Computed values

With LAK on r²SCAN geometries, we obtain for an O atom (bonded to 3 In and 1 Ga; 3.33 Å from the defect) at interstitial H (charge +1; as a hydroxyl; nearest metals Ga at 2.4 Å, In at 2.6 Å, Zn at 2.6 Å, Ga at 2.8 Å and In at 3.1 Å) in amorphous 3:2:1 indium-gallium-zinc oxide (remark: such values missed their lab check; a learned potential made the glass) a ¹⁷O C_Q of -2.09 MHz.

With r²SCAN+rVV10, we obtain for Pt3 cluster adsorbed on the bare theta-TaN(0001) surface with Ta termination (lowest-lying isomer found, unreacted with the support) (remark: this method missed its lab check; the program warned about an electronic state; the slab's magnetism may be an artefact) an energy gain per atom on clustering of isolated adatoms (positive if clustering is favorable) of -0.01 eV, an E_(N−1) + E_1 − E_N (adsorbed clusters and isolated adatom) of 0.08 eV, a ΔE per atom relative to bulk metal of -1.38 eV and a cluster binding energy per atom with respect to atoms in vacuum (> 0 if bound) of 7.49 eV.

With PBEsol ΔSCF on r²SCAN geometries, we obtain for B on Si's site next to interstitial Na in alpha-quartz SiO2 (space group P3221) (charge 0, atom: Na with 6 O at 2.14 to 2.54 Å and 1 B at 2.64 Å, part of the defect) (remark: such values missed their lab check, which had only other elements) a Na 1s core-level shift with respect to the sodium interstitial in the +1 charge state of -1.36 eV.

With LAK on r²SCAN geometries, we obtain for an O atom (bonded to 2 In and 1 Ga; 2.77 Å from the defect) at an O vacancy holding one H (charge +1; as H on metal; the missing O was bonded to 3 In; nearest metals In at 2.0 Å, In at 2.1 Å, In at 2.3 Å, Zn at 3.1 Å and In at 3.1 Å) in amorphous InGaZnO₄ (remark: such values missed their lab check; a learned potential made the glass) a ¹⁷O C_Q of 4.71 MHz.